Calculations on USbBi (No. 129) with r²SCAN+SOC yield a DOS within ~0.2 eV of E_F of 0.778 states/eV per atom, a highest spin magnetic moment among all atomic sites of 2.040 Bohr magnetons and a maximum absolute local orbital moment of 1.655 Bohr magnetons.
With BEEF-vdW, we obtain for CoPt5 (P4/mmm) a DOS within ~0.2 eV of E_F of 1.445 states/eV per atom, a near-E_F spin polarization of -24.23 % and a highest spin magnetic moment among all atomic sites of 2.040 Bohr magnetons.
With SCAN+rVV10, we obtain for La2Ni4ZnGa3 (P-4m2) (+2.4% uniaxial strain along [110]) a DOS within ~0.2 eV of E_F of 0.768 states/eV per atom.
With LDA (VWN), we obtain for the Nb-Ru-Mo compound Nb3Ru2Mo4 (No. 164) (remark: doubtful) a DOS within ~0.2 eV of E_F of 1.029 states/eV per atom.
Calculations on YSi2 (P6/mmm) (+2% uniaxial strain along [0001]) with r²SCAN yield a DOS within ~0.2 eV of E_F of 0.550 states/eV per atom, an average electron speed at the Fermi level of 7.348 10⁵ m/s and an applied uniaxial stress (σ > 0 for tension) of 2.365 GPa.
Calculations on the Mn-Ag compound MnAg3 (No. 221) with WC (remark: not the ground state) yield a DOS within ~0.2 eV of E_F of 0.623 states/eV per atom, an average electron speed at the Fermi level of 5.201 10⁵ m/s, a near-E_F spin polarization of -49.54 % and a highest spin magnetic moment among all atomic sites of 3.935 Bohr magnetons.
With HSE06, we obtain for the Cr-Al compound CrAl3 (No. 139) (+2% [001] uniaxial strain) (remark: not the ground state) a DOS within ~0.2 eV of E_F of 0.233 states/eV per atom, a near-E_F spin polarization of -25.00 % and a highest spin magnetic moment among all atomic sites of 3.157 Bohr magnetons.
With r²SCAN, we obtain for Nb2MoRu4Ag (P4/mmm) (-1% biaxial strain in the (001) plane) a DOS within ~0.2 eV of E_F of 0.799 states/eV per atom, a total energy per atom referenced to zero strain of 1.209 meV atom⁻¹ and a mean in-plane normal stress in the tension-positive convention of -0.655 GPa.
Calculations on the Co-Ni-Ag compound CoNi4Ag3 (No. 99) (+3% isotropic strain within the (100) plane) with WC yield a DOS within ~0.2 eV of E_F of 1.099 states/eV per atom, a near-E_F spin polarization of -67.57 % and a highest spin magnetic moment among all atomic sites of 1.816 Bohr magnetons.
Calculations on Ta2AuAl (I4/mmm) with vdW-DF3-opt1 yield a DOS within ~0.2 eV of E_F of 0.584 states/eV per atom and an average electron speed at the Fermi level of 4.587 10⁵ m/s.
Calculations on Ti2RhAl5 (C2/m) with HSE06 yield a DOS within ~0.2 eV of E_F of 0.374 states/eV per atom, a Hill shear modulus of 65.99 GPa, a Hill-averaged Young's modulus of 169.3 GPa, a polycrystalline Poisson's ratio ν (Hill average) of 0.283, a longitudinal sound velocity v_l (polycrystalline) of 6.953 km/s and a transverse acoustic velocity v_T in polycrystalline form of 3.826 km/s.
With HSE06, we obtain for the titanium telluride Ti2Te3 (No. 148) (-1.5% isotropic strain within the (10-10) plane) a DOS within ~0.2 eV of E_F of 0.437 states/eV per atom, a total energy per atom referenced to zero strain of 4.229 meV atom⁻¹ and a mean in-plane normal stress in the tension-positive convention of -1.877 GPa.
With AM05, we obtain for Fe6BGe2 (No. 189) a DOS within ~0.2 eV of E_F of 0.526 states/eV per atom, a near-E_F spin polarization of -37.96 % and a highest spin magnetic moment among all atomic sites of 2.172 Bohr magnetons.
Calculations on ordered YSi0.5Ge0.5 (No. 38) with r²SCAN yield a DOS within ~0.2 eV of E_F of 0.448 states/eV per atom, an average electron speed at the Fermi level of 4.934 10⁵ m/s, a Hill shear modulus of 64.39 GPa, a Hill-averaged Young's modulus of 155.8 GPa, a polycrystalline Poisson's ratio ν (Hill average) of 0.209 and a longitudinal sound velocity v_l (polycrystalline) of 5.797 km/s.
With r²SCAN, we obtain for the Fe-Co-Ag compound FeCo3Ag (No. 63) a DOS within ~0.2 eV of E_F of 0.742 states/eV per atom, a near-E_F spin polarization of -61.59 % and a highest spin magnetic moment among all atomic sites of 2.928 Bohr magnetons.
With vdW-DF-cx, we obtain for the Y-Ir-Zn compound YIr2Zn3 (No. 191) a DOS within ~0.2 eV of E_F of 0.913 states/eV per atom.
Calculations on the Cr-Co compound Cr2Co (No. 227) (constrained to the Cr2Ru lattice) with LAK yield a DOS within ~0.2 eV of E_F of 1.308 states/eV per atom, a near-E_F spin polarization of -36.70 % and a highest spin magnetic moment among all atomic sites of 1.897 Bohr magnetons.
With PBEsol, we obtain for TaOsAgO6 (P312) (-2% biaxial strain in the (0001) plane) a DOS within ~0.2 eV of E_F of 0.451 states/eV per atom, a near-E_F spin polarization of 28.12 %, a highest spin magnetic moment among all atomic sites of 1.189 Bohr magnetons, a total energy per atom referenced to zero strain of 7.517 meV atom⁻¹ and a mean in-plane normal stress in the tension-positive convention of -4.643 GPa.
With MS1, we obtain for the titanium manganese telluride TiMnTe4 (No. 12) (at 4 GPa) a DOS within ~0.2 eV of E_F of 0.384 states/eV per atom, a near-E_F spin polarization of 50.25 % and a highest spin magnetic moment among all atomic sites of 3.475 Bohr magnetons.
With r²SCAN, we obtain for the sodium iron bismuth oxide NaFe2BiO6 (No. 146) (spin-paired calculation) a DOS within ~0.2 eV of E_F of 1.337 states/eV per atom and an energy relative to the ferromagnetically initialized state of 1277 meV per Fe atom.
Calculations on NiPd3InBi (P3m1) with PBEsol yield a DOS within ~0.2 eV of E_F of 0.576 states/eV per atom.
Calculations on the iridium germanide IrGe2 (No. 12) with r²SCAN yield a DOS within ~0.2 eV of E_F of 0.305 states/eV per atom.
With MS2, we obtain for the Hg-Cu compound HgCu5 (No. 189) a DOS within ~0.2 eV of E_F of 0.287 states/eV per atom.
Calculations on PdAg2CuIn2 (P3m1) (on the lattice of NiAg2CuIn2) with r²SCAN yield a DOS within ~0.2 eV of E_F of 0.239 states/eV per atom.
Calculations on Ti2ZnN MAX phase with LDA yield a DOS within ~0.2 eV of E_F of 0.535 states/eV per atom.
Calculations on the Ir-Pt-Co-Al compound IrPt2CoAl4 (No. 65) with r²SCAN yield a DOS within ~0.2 eV of E_F of 0.266 states/eV per atom.
With EV93, we obtain for ordered Sn0.5Ge0.5 (No. 12) (+1.6% isotropic strain within the (001) plane) a DOS within ~0.2 eV of E_F of 0.014 states/eV per atom.
Calculations on the chromium vanadium molybdenum nitride CrVMoN3 (No. 156) with PBEsol (remark: doubtful) yield a DOS within ~0.2 eV of E_F of 0.539 states/eV per atom, a near-E_F spin polarization of -19.77 %, a Hill shear modulus of 142.6 GPa, a Hill-averaged Young's modulus of 371.7 GPa, a C11 of 529.7 GPa and a C12 of 196.4 GPa.
With AM05, we obtain for the Pd-Ni-Al compound PdNi2Al (No. 123) a DOS within ~0.2 eV of E_F of 0.962 states/eV per atom, an average electron speed at the Fermi level of 2.486 10⁵ m/s, a near-E_F spin polarization of -35.83 % and a highest spin magnetic moment among all atomic sites of 0.289 Bohr magnetons.
With optB88-vdW, we obtain for NbAl8 (I4/mmm) a DOS within ~0.2 eV of E_F of 0.576 states/eV per atom.
Calculations on BaPtPb3 (I4mm) with vdW-DF-C09 (remark: doubtful) yield a DOS within ~0.2 eV of E_F of 0.367 states/eV per atom.
With WC, we obtain for InGaNSb (No. 156) (constrained to the InAlNSb lattice) (remark: doubtful: the k-mesh, or the interpolation on it, may be too coarse) a DOS within ~0.2 eV of E_F of 0.262 states/eV per atom.